{"formula": "Nb2Se", "sg": "C2/m", "xc": "PBEsol", "calculated bandgap [eV]": 0.00}
{"formula": "InBi", "sg": "P4/nmm", "case": "Lu substituting for In, 6.25% Lu", "xc": "PBEsol", "a-axis length [Å]": 4.936, "length of lattice vector c [Å]": 4.767, "mean dopant–neighbour distance over the 12 closest atoms [Å]": 3.436, "relative change in volume per atom [%]": -0.534}
{"formula": "Zr4InC2S", "sg": "P-6m2, No. 187", "case": "(11-20)-oriented surface, slab thickness = 6.7 Å", "xc": "HSE06", "remark": "doubtful: it includes the strain energy of another functional's geometry", "γ_surf [J/m^2]": 2.24}
{"formula": "InGaAl6N8", "sg": "P3m1", "case": "Si substituting for Al (site 5 of 6), 16.7% Si", "xc": "DSH", "calculated gap between the highest occupied and lowest unoccupied levels [eV]": 0.000}
{"formula": "Mn2ZrWO8", "sg": "Cmmm, No. 65", "case": "(010)-oriented surface, slab thickness = 3.5 Å", "xc": "HSE06", "remark": "not the ground state", "mean nearest-neighbour (NN) spacing [Å]": 1.900, "film thickness measured between the outermost atomic centers [Å]": 2.528, "closest atom–atom distance [Å]": 1.864}
{"formula": "MgTl2Cl4", "sg": "C2/m, No. 12", "case": "(001)-oriented surface, slab thickness = 15.1 Å", "xc": "HISS", "remark": "doubtful: it includes the strain energy of another functional's geometry", "γ_surf [J/m^2]": 0.08}
{"formula": "Cu3Au-type Ni3In", "xc": "optB86b-vdW", "remark": "doubtful: the average over energy may be far from the value at the Fermi level itself, and can even change the other way", "degree of spin polarisation around EF [%]": -26.99}
{"formula": "BaMg6Zn4", "sg": "P-6m2, No. 187", "case": "Cu_Zn center (8-fold site), 1 of 12 replaced", "xc": "r2SCAN", "a-axis length [Å]": 7.793, "length of lattice vector c [Å]": 4.544, "mean dopant–neighbour distance over the 8 closest atoms [Å]": 2.745, "relative change in volume per atom [%]": -0.507}
{"formula": "HfWO4", "sg": "I41md, No. 109", "case": "(110)-oriented surface, slab thickness = 9.6 Å", "xc": "PET-OMat-S (machine-learned potential)", "γ_surf [J/m^2]": 1.38}
{"formula": "wurtzite-stannite MgCu2SiSe4", "case": "Bi_Si center, 1 of 4 replaced", "xc": "LDA", "remark": "doubtful: it includes the strain energy of another functional's geometry", "substitution energy [eV]": 1.79}
{"formula": "Au6CuIn3", "sg": "R-3", "case": "Ga substituting for Au (next to 5 Au, 1 Cu and 5 In), 1 in 24", "xc": "r2SCAN", "a-axis length [Å]": 11.96, "length of lattice vector c [Å]": 9.222, "mean dopant–neighbour distance over the 11 closest atoms [Å]": 2.920, "relative change in volume per atom [%]": -0.132}
{"formula": "Pb2GeBr6", "sg": "P-31m, No. 162", "xc": "rVV10", "C13 [GPa]": 12.84, "C33 [GPa]": 22.91, "C44 [GPa]": 7.21, "ν_VRH": 0.315}
{"formula": "Ti3SiN2", "sg": "P63/mmc", "case": "neutral O interstitial, 48-atom cell, from the pure elements", "xc": "SevenNet-l3i5 (machine-learned potential)", "ΔEf [eV]": -1.32}
{"formula": "BaPbHf2O6", "sg": "Fm-3m, No. 225", "xc": "SevenNet-l3i5 (machine-learned potential)", "volume [Å³/atom]": 14.6}
{"formula": "Cu2HfSSe2", "sg": "P-1, No. 2", "case": "Xe_i^0 center, 24-atom supercell, referenced to the pure elements", "xc": "AM05", "remark": "doubtful: it includes the strain energy of another functional's geometry", "ΔEf [eV]": 5.48}
{"formula": "Zr2N2O", "sg": "C2/m", "case": "(010) surface, 8.5 Å film", "xc": "r2SCAN", "calculated minimum direct energy gap [eV]": 1.754}